| Compound | Space group | Case | Method | Remark | Result |
|---|---|---|---|---|---|
| A-type Lu2O3 | P-3m1 | (0001) face, 5.7 Å film | DFT (PBEsol) | - | average distance from each atom to its closest neighbor 2.226 Å; slab thickness between the outermost nuclei 4.162 Å; closest atom–atom distance 2.156 Å |
| Ni2GeSi | P21/m | (010) surface, 10.1 Å film | DFT (PBEsol) | - | average distance from each atom to its closest neighbor 2.271 Å; slab thickness between the outermost nuclei 8.582 Å; closest atom–atom distance 2.221 Å |
| Ca6AuMg | C2/m | (100) face, 11.8 Å film | DFT (PBE) | - | average distance from each atom to its closest neighbor 3.002 Å; slab thickness between the outermost nuclei 10.97 Å; closest atom–atom distance 2.740 Å |
| rock salt SnTe | Fm-3m | (001) face, 18.9 Å film | DFT (PBEsol) | - | average distance from each atom to its closest neighbor 3.000 Å; slab thickness between the outermost nuclei 15.72 Å; closest atom–atom distance 2.953 Å |
| Gd2O3 | - | thin (0001)-oriented layer, about 12 Å thick, with S for the outermost O | DFT (PBEsol) | - | average distance from each atom to its closest neighbor 2.438 Å; geometric thickness (center to center of the outermost atoms) 11.62 Å; nearest-neighbor distance between a substituted site and the rest of the film 2.579 Å |
| 2H-TaS2 | P63/mmc | sheet, 3 layers | PBE+D3(BJ) | - | average distance from each atom to its closest neighbor 2.469 Å; geometric thickness (center to center of the outermost atoms) 14.91 Å; average interlayer spacing 5.879 Å |
| Ru | - | thin (111)-oriented layer, about 11 Å thick, with Au for the outermost Ru | DFT (PBEsol) | - | average distance from each atom to its closest neighbor 2.632 Å; geometric thickness (center to center of the outermost atoms) 9.125 Å; nearest-neighbor distance between a substituted site and the rest of the film 2.897 Å |
| scheelite-type PbWO4 | I4_1/a | (001) face, 14.9 Å film | DFT (PBEsol) | - | average distance from each atom to its closest neighbor 1.916 Å; slab thickness between the outermost nuclei 13.65 Å; closest atom–atom distance 1.753 Å |
| Sb2Te3 | R-3m | sheet, 1 layer | PBE+D3(BJ) | - | average distance from each atom to its closest neighbor 3.023 Å; geometric thickness (center to center of the outermost atoms) 7.405 Å; unit cell dimension a 4.237 Å |
| AgCu2Cl3 | I-4m2 | (100) face, 5.7 Å film | DFT (PBEsol) | - | average distance from each atom to its closest neighbor 2.290 Å; slab thickness between the outermost nuclei 4.506 Å; closest atom–atom distance 2.167 Å |
| Ga4AlP5 | R3m | (11-20) face, 5.7 Å film | DFT-LDA | - | average distance from each atom to its closest neighbor 2.319 Å; slab thickness between the outermost nuclei 4.235 Å; closest atom–atom distance 2.297 Å |
| Sc3Al2N5 | C2/m | (100) face, 13.9 Å film | DFT (PBE) | - | average distance from each atom to its closest neighbor 2.039 Å; slab thickness between the outermost nuclei 13.17 Å; closest atom–atom distance 1.857 Å |
| Sb2SSeI2 | Pmc21 | sheet, 2 layers | PBE+D3(BJ) | - | average distance from each atom to its closest neighbor 2.757 Å; geometric thickness (center to center of the outermost atoms) 21.77 Å; average interlayer spacing 10.19 Å |
| CsMnP | P4/nmm | (100) face, 5.7 Å film | DFT (PBEsol) | - | average distance from each atom to its closest neighbor 2.624 Å; slab thickness between the outermost nuclei 5.119 Å; closest atom–atom distance 2.192 Å |
| MgHgZn2O4 | P3m1 | (11-20) face, 8.4 Å film | DFT (PBE) | - | average distance from each atom to its closest neighbor 1.977 Å; slab thickness between the outermost nuclei 7.531 Å; closest atom–atom distance 1.860 Å |
| NbN | - | (11-20) film, about 7 Å thick, with V for the outermost Nb | DFT (PBEsol) | - | average distance from each atom to its closest neighbor 2.076 Å; geometric thickness (center to center of the outermost atoms) 5.438 Å; nearest-neighbor distance between a substituted site and the rest of the film 1.942 Å |
| orthorhombic NiGe | Pnma | (010) surface, 3.5 Å film | DFT (PBEsol) | - | average distance from each atom to its closest neighbor 2.356 Å; slab thickness between the outermost nuclei 2.644 Å; closest atom–atom distance 2.356 Å |
| WZ AlAs | - | (10-10) face, 17.4 Å film | DFT (PBEsol) | - | average distance from each atom to its closest neighbor 2.438 Å; slab thickness between the outermost nuclei 15.56 Å; closest atom–atom distance 2.362 Å |
| hexagonal close-packed Y | - | (10-10) face, 12.5 Å film | DFT (PBEsol) | - | average distance from each atom to its closest neighbor 3.424 Å; slab thickness between the outermost nuclei 10.23 Å; closest atom–atom distance 3.374 Å |
| CoSn2 | I4/mcm | (101) face, 6.1 Å film | DFT (PBEsol) | - | average distance from each atom to its closest neighbor 2.572 Å; slab thickness between the outermost nuclei 4.708 Å; closest atom–atom distance 2.526 Å |
| CuAl6 | C2/m | (100) face, 13.3 Å film | DFT (PBE) | - | average distance from each atom to its closest neighbor 2.676 Å; slab thickness between the outermost nuclei 12.37 Å; closest atom–atom distance 2.602 Å |
| thortveitite-type In2Si2O7 | - | (110) face, 15.7 Å film | DFT (PBE) | - | average distance from each atom to its closest neighbor 1.735 Å; slab thickness between the outermost nuclei 14.87 Å; closest atom–atom distance 1.624 Å |
| orthorhombic GeS | Pnma | sheet, 2 layers | rev-vdW-DF2 | - | average distance from each atom to its closest neighbor 2.433 Å; geometric thickness (center to center of the outermost atoms) 7.860 Å; average interlayer spacing 5.239 Å |
| K | Im-3m | (001) surface, 5.2 Å film | DFT (PBEsol) | doubtful | average distance from each atom to its closest neighbor 4.575 Å; slab thickness between the outermost nuclei 2.750 Å; closest atom–atom distance 4.575 Å |
| SnSb2Te4 | R-3m | 2D form, 1 layer | rev-vdW-DF2 | - | average distance from each atom to its closest neighbor 3.066 Å; geometric thickness (center to center of the outermost atoms) 11.15 Å; unit cell dimension a 4.331 Å |
| WMo | Cmmm | (010) face, 6.7 Å film | DFT (PBEsol) | - | average distance from each atom to its closest neighbor 2.662 Å; slab thickness between the outermost nuclei 4.315 Å; closest atom–atom distance 2.645 Å |
| PbHgS2 | R3m | (11-20) face, 4.1 Å film | r2SCAN meta-GGA | - | average distance from each atom to its closest neighbor 2.437 Å; slab thickness between the outermost nuclei 2.291 Å; closest atom–atom distance 2.351 Å |
| eta-AuSn4 | Ccce | (001) surface, 13.0 Å film | r2SCAN meta-GGA | - | average distance from each atom to its closest neighbor 2.785 Å; slab thickness between the outermost nuclei 11.63 Å; closest atom–atom distance 2.714 Å |
| MoRu | P-6m2 | (11-20) face, 8.2 Å film | DFT (PBEsol) | - | average distance from each atom to its closest neighbor 2.567 Å; slab thickness between the outermost nuclei 6.595 Å; closest atom–atom distance 2.529 Å |
| CdZnSeTe | P3m1 | (11-20) face, 4.3 Å film | DFT (PBEsol) | - | average distance from each atom to its closest neighbor 2.479 Å; slab thickness between the outermost nuclei 3.061 Å; closest atom–atom distance 2.372 Å |
| Pb2SSe | P4/mmm | (110) surface, 9.0 Å film | DFT (PBEsol) | - | average distance from each atom to its closest neighbor 2.911 Å; slab thickness between the outermost nuclei 5.999 Å; closest atom–atom distance 2.826 Å |
| GeSiO4 | P-42_1m | (001) face, 11.2 Å film | DFT (PBEsol) | - | average distance from each atom to its closest neighbor 1.805 Å; slab thickness between the outermost nuclei 9.988 Å; closest atom–atom distance 1.751 Å |